compound  symmetry  method  result
Bi2 Cd1  Pnnm, no. 58  r²SCAN+rVV10  formation energy per atom 0.08 eV atom⁻¹
Br2 Ge3 I4  P-3m1, no. 164  r²SCAN+rVV10  calculated band gap 1.72 eV
Na1 Nb1 S1 Se1  P-6m2, no. 187  HSE06  calculated band gap 0.95 eV
ZnAu2SiS4  P-42c  a search for other structures (r²SCAN+rVV10, from learned potentials' guesses)  energy of the lowest-lying other polymorph found by crystal structure prediction with respect to the given structure -88 meV/atom